amorphous InGaZnO$_4$ cooled from the melt at 3 K/ps, Ga atom (bonded to 4 O; 3.35 Å from the defect) at an O vacancy holding one H (charge -1; as H on metal; the missing O was bonded to 2 In, 1 Ga and 1 Zn; nearest metals In at 1.3 Å, In at 2.1 Å, Ga at 2.3 Å, Zn at 2.7 Å and Ga at 3.4 Å)
functional: r2SCAN
remark: such values missed their lab check; a learned potential made the glass; metals trap two of the electrons, and in HSE06 such forms are almost never as stable as charge +1
⁷¹Ga C_Q: -21.0 MHz
EFG tensor asymmetry: 0.72